{"formula": "CsAgHfSe2S", "sg": "P21/m", "xc": "r2SCAN+rVV10", "compression modulus [GPa]": 37}
{"formula": "LaMoSbO₆", "sg": "P2₁/c, no. 14", "xc": "r2SCAN", "compression modulus [GPa]": 39}
{"formula": "KCa₂Ni₂Os₄P₆", "sg": "I4/mmm, no. 139", "xc": "r2SCAN", "compression modulus [GPa]": 89}
{"formula": "Gd₁₂Ga₆Al₁₀Hf₃O₄₈", "sg": "R-3, no. 148", "xc": "r2SCAN", "compression modulus [GPa]": 160}
{"formula": "clinopyroxene MgGeO3", "sg": "C2/c", "xc": "r2SCAN", "compression modulus [GPa]": 127, "experiment": "bulk modulus 131 GPa (high-clinoenstatite, elastic wave velocity)"}
{"formula": "Pd₅AlTe₂ (palladium aluminum telluride)", "sg": "I4/mmm, no. 139", "xc": "r2SCAN", "compression modulus [GPa]": 33}
{"formula": "Li₂Mg₂₂N₇F₂₅", "sg": "Amm2, no. 38", "xc": "r2SCAN+rVV10", "compression modulus [GPa]": 112}
{"formula": "NaCdIn₃(P₂S₆)₃", "sg": "R3, no. 146", "xc": "r2SCAN+rVV10", "compression modulus [GPa]": 25}
{"formula": "CuMg(SO4)F", "sg": "P-1", "xc": "r2SCAN", "compression modulus [GPa]": 65}
{"formula": "RbHoCdSe3", "sg": "Cmcm", "xc": "r2SCAN+rVV10", "compression modulus [GPa]": 28}
{"formula": "TlRh2O4", "sg": "R-3m", "xc": "r2SCAN", "compression modulus [GPa]": 85}
{"formula": "Cs2Sr3Ti4O11F2", "sg": "Fmm2", "xc": "r2SCAN+rVV10", "compression modulus [GPa]": 80}
{"formula": "Na2CaOs4P4", "sg": "I4/mmm", "xc": "r2SCAN", "compression modulus [GPa]": 88}
{"formula": "TlScO2(OH)2", "sg": "Pm", "xc": "r2SCAN+rVV10", "compression modulus [GPa]": 87}
{"formula": "Mo₂₆Au intermetallic", "sg": "Im-3m, no. 229", "xc": "r2SCAN", "compression modulus [GPa]": 266}
{"formula": "Zr₈Co₇Bi₈ intermetallic", "sg": "Pm, no. 6", "xc": "r2SCAN", "compression modulus [GPa]": 122}
{"formula": "ZrIrAs (zirconium iridium arsenide)", "sg": "P6₃mc, no. 186", "xc": "r2SCAN", "compression modulus [GPa]": 165}
{"formula": "Th₂Sc₂SnSiC", "sg": "C2/m, no. 12", "xc": "r2SCAN", "compression modulus [GPa]": 95}
{"formula": "Zr6B4AsN3", "sg": "P-6m2", "xc": "r2SCAN", "compression modulus [GPa]": 222}
{"formula": "AsSeF", "sg": "Pmn21", "xc": "r2SCAN+rVV10", "compression modulus [GPa]": 15}
{"formula": "La₄Nd₂O₉ (lanthanum neodymium oxide)", "sg": "C2/m, no. 12", "xc": "r2SCAN", "compression modulus [GPa]": 125}
{"formula": "LuWO₄ (lutetium tungsten oxide)", "sg": "P2/c, no. 13", "xc": "r2SCAN+U+rVV10", "compression modulus [GPa]": 184}
{"formula": "hexagonal diamond Si", "sg": "P63/mmc", "xc": "r2SCAN", "compression modulus [GPa]": 97, "experiment": "Si (diamond, Fd-3m): bulk modulus 97.9 GPa (isothermal)"}
{"formula": "Sc₄Cr₅WO₂₄ (scandium chromium tungsten oxide)", "sg": "Cmm2, no. 35", "xc": "r2SCAN", "compression modulus [GPa]": 20}
{"formula": "CsScReIr₄As₂", "sg": "P4/mmm, no. 123", "xc": "r2SCAN", "compression modulus [GPa]": 80}
{"formula": "molybdenum trioxide", "sg": "P6₃/m, no. 176", "xc": "r2SCAN", "compression modulus [GPa]": 41}
{"formula": "Ni₃PtSi₄ (nickel platinum silicide)", "sg": "P2₁/m, no. 11", "xc": "r2SCAN", "compression modulus [GPa]": 184}
{"formula": "Zn2InAl3Se8", "sg": "P1", "xc": "r2SCAN+rVV10", "compression modulus [GPa]": 42}
{"formula": "PmCd2F7", "sg": "I4/m", "xc": "r2SCAN+rVV10", "compression modulus [GPa]": 107}
{"formula": "lithium indium oxide", "sg": "C2/m, no. 12", "xc": "r2SCAN", "compression modulus [GPa]": 116}
{"formula": "RbKW₂O₆ (rubidium potassium tungsten oxide)", "sg": "Fm-3m, no. 225", "xc": "r2SCAN", "compression modulus [GPa]": 223}
{"formula": "Zr3Sb", "sg": "P42/n", "xc": "r2SCAN", "compression modulus [GPa]": 112}